## AgZnMn4Se8 (F-43m)
DFT-r2SCAN results
formation energy: -0.68 eV atom⁻¹

## titanium gold gallium carbide (Ti3AuGa2C2) (P6_3/mmc)
DFT-r2SCAN results
formation energy: -0.69 eV atom⁻¹

## chalcopyrite MgSiP2 (I-42d)
HSEsol results
formation energy: -0.49 eV atom⁻¹

## tantalum iron cobalt silicide (Ta4Fe3CoSi4) (Pm)
r2SCAN+rVV10 results
formation energy: -0.57 eV atom⁻¹

## yttrium bismuth antimonide (Y5BiSb4) (I4/m)
DFT-r2SCAN results
formation energy: -1.34 eV atom⁻¹

## LiBa8Al12AsO24 (P-43m)
r2SCANh results
formation energy: -3.13 eV atom⁻¹

## WSi2N4 (R3m)
r2SCAN+rVV10 results
formation energy: -1.14 eV atom⁻¹

## Hf3O5F2 (P-1)
DFT-r2SCAN results
formation energy: -3.82 eV atom⁻¹

## cadmium aluminum protactinium oxide (Cd2AlPaO6) (P2_1/c)
DFT-r2SCAN results
formation energy: -2.62 eV atom⁻¹

## Sc8C3O (P-3m1), without spin polarization
DFT-r2SCAN results
formation energy: -0.94 eV atom⁻¹

## PbBi2S4 (Pnma)
r2SCAN+rVV10 results
formation energy: -0.52 eV atom⁻¹

## LiMgCdGaO4 (P2/m)
DFT-r2SCAN results
formation energy: -2.08 eV atom⁻¹